Calculated properties

Within DFT-r2SCAN, cubic ScTl2NaBr6 (Fm-3m, No. 225) is found to have a magnetization M of 0.0 μB per atom.
cubic VLi3S4 (P-43m, No. 215) was studied in r²SCAN+rVV10, where its magnetization M equals 0.0 μB per atom.
Na3(SH)(SeH)2 (Cm) was studied in r²SCAN+rVV10, where its magnetization M equals 0.0 μB per atom.
orthorhombic MnHfB4 (Cmmm, No. 65) was studied in DFT-r2SCAN, where its magnetization M equals 0.0 μB per atom.
YRh2Zn3 (Cmmm) was studied in DFT-r2SCAN, where its magnetization M equals 0.0 μB per atom.
Within DFT-r2SCAN, hexagonal SnBa3N (P6_3/mmc, No. 194) is found to have a magnetization M of 0.2 μB per atom.
monoclinic PdK2SeS (C2/m, No. 12) was studied in r²SCAN+rVV10, where its magnetization M equals 0.0 μB per atom.
cubic CdSc3C (Pm-3m, No. 221) was studied in DFT-r2SCAN, where its magnetization M equals 0.2 μB per atom.
Within r²SCAN+rVV10, rhombohedral Zr2ZnN3 (R3m, No. 160) is found to have a magnetization M of 0.0 μB per atom.
orthorhombic dirubidium chromate (Pnma, No. 62) was studied in r²SCAN+rVV10, where its magnetization M equals 0.0 μB per atom.
rhombohedral IrNaTe2 (R-3m, No. 166) was studied in r²SCAN+rVV10, where its magnetization M equals 0.0 μB per atom.
LaY2PdAg2 (P4/mmm) was studied in DFT-r2SCAN (remark: the magnetic order is undecided), where its magnetization M equals 0.0 μB per atom.
trigonal Zn3CsPI4 (P3m1, No. 156) was studied in r²SCAN+rVV10, where its magnetization M equals 0.0 μB per atom.
RhTe2 (C2/m) was studied in r²SCAN+rVV10, where its magnetization M equals 0.0 μB per atom.
tetragonal USr2N3Br (P4/nmm, No. 129) was studied in DFT-r2SCAN, where its magnetization M equals 0.0 μB per atom.
rhombohedral InMgAgI6 (R3, No. 146) was studied in r²SCAN+rVV10, where its magnetization M equals 0.0 μB per atom.